Task: estimate the DFT-PBEsol result for the Ruddlesden-Popper phase Sr2TiO4 (film orientation: (001), biaxial strain: -1%, SG: I4/mmm, axes: ideal RP cell, a ≤ b, T: 0 K, single domain, constant strain) (remark: the same calculation in r2SCAN+rVV10 missed its lab check).
Answer: mean static permittivity 47.1, static permittivity normal to the film 21.2, static permittivity along a 60.0, static permittivity along b 60.0 and static permittivity along c 21.2

Q: What does r2SCAN-D4//ωB97X-D3(BJ) give for dissociative electron ionisation of isolated CF3NO (products: CF3, NO⁺, 2 e⁻) (parent molecule: trifluoronitrosomethane)?
A: The thermochemical threshold energy at 0 K is 11.07 eV.

Q: What does DFT-r2SCAN give for monolayer NbOCl2 (NbOI2 type) (at +2% strain along the halogen-bridged axis with the other axis held, relaxed from a polar start) (remark: not checked against measurements)?
A: The valence band maximum relative to the vacuum above is -6.211 eV and the conduction band minimum relative to the vacuum above is -5.164 eV.

Task: estimate the r2SCAN+rVV10//rev-vdW-DF2 result for the reaction CH3CH2OH* + Cl* → CH3CH2O* + HCl* on Rh(111) precovered with 6.0 Cl per nm² (1.01 nm² cell) (remark: not checked against measurements; the slab's lower magnetic state isn't used).
Answer: reaction energy (each species adsorbed separately) 1.10 eV

Task: estimate the RPBE//rev-vdW-DF2 result for the reaction IrO(Cp)* → IrO* + (Cp)* on Ir(211) (remark: this method puts whole depositions too far uphill).
Answer: reaction energy (each species adsorbed separately) -1.21 eV

Q: What does LDA on r2SCAN+rVV10 geometries give for an unsupported (101) nanosheet comprising 8 cationic layers of orthorhombic Pca21-ZrO2 (c as the polar axis, biaxial strain of -3%, OH⁻/H⁺ adsorbed on the positive/negative polar surfaces, 1 each per 35 Å²) (remark: not checked against measurements; sensitive to the arrangement of H)?
A: The vacuum level at the polarization's positive face minus that at its negative face is -0.11 eV.

Task: estimate the DLPNO-CCSD(T)/CBS//B3LYP-D4 plus ωB97M-V/SMD solvation result for the aqueous cleavage of the Ge-F bond of Ge(OH)3-F by OH⁻ (3 further explicit waters, etchant at 1 mol/L, an alternative to the lowest path found, associative path) (remark: this method missed its lab check).
Answer: Gibbs energy barrier at 25 °C (largest rise from the reactants or any minimum reached first) 41.2 kJ/mol

Task: estimate the r2SCAN+rVV10 result for an isolated slab with 6 metal-atom layers built from bulk antipolar Pbca Hf0.5Zr0.5O2 in the (100) orientation (indexed on a 10.0 × 5.2 × 5.1 Å cell, Hf and Zr in alternate planes, in-plane lattice relaxed, with areas as cut, bare) (remark: not checked against measurements; the k-mesh can miss a band edge).
Answer: electron affinity (from the bulk band edge, mean of both faces) 3.46 eV

Task: estimate the rev-vdW-DF2 result for the band of the bend of SiH bonded to three Si (8 modes per cell) at the reacting site after the step SiHCl3(g) → SiCl3* + H* (at two bonded surface atoms (bare Si and bare Si)) on otherwise H-covered Si(110) (1.3 nm² cell) (remark: the product may have lower forms).
Answer: harmonic wavenumber (intensity-weighted mean) 611 cm-1

Q: What does scalar-relativistic r2SCAN give for the Cl + Fe system (two neutral atoms in free space) (lowest state identified, atoms colliding head-on, vs. initial relative kinetic energy) (remark: not checked against measurements)?
A: The distance of closest approach (at 1 eV) is 1.553 Å, the distance of closest approach (at 3 eV) is 1.490 Å, the distance of closest approach (at 10 eV) is 1.348 Å, the distance of closest approach (at 30 eV) is 1.149 Å, the distance of closest approach (at 100 eV) is 0.890 Å and the distance of closest approach (at 300 eV) is 0.690 Å.

Task: estimate the r2SCAN+rVV10 result for the reaction H* + H* → H2(g) (recombinative desorption) at neighbouring atoms of two dimers in one row (Si-H and Si-H) on otherwise clean 2×1 surface of fully strained Si0.75Ge0.25(001) on Si, in-plane strain −1.0% (A = 2.36 nm² per surface cell) (remark: one random arrangement of the alloy).
Answer: H-H distance at the transition state (a bond that the reaction forms) 0.89 Å, Si-H distance at the transition state (a bond that the reaction breaks, shorter of two) 1.92 Å, Si-H distance at the transition state (a bond that the reaction breaks, longer of two) 2.02 Å and lower bound on the transition state's imaginary frequency 300 cm-1

Q: What does PBE0-D3(BJ)/SMD//B3LYP-D4 with no outer waters give for the reaction of [Au(H2O)2]⁺ with C2H3N3 in water to give [Au(C2H3N3)(H2O)]⁺ and H2O (ligand, in any protonation state: 1,2,4-triazole) (remark: the same calculation in ωB97M-V/SMD missed its lab check; the method's mean absolute error on like measurements is 8.8 log units)?
A: The log10 of the binding constant at 25 °C is 11.8.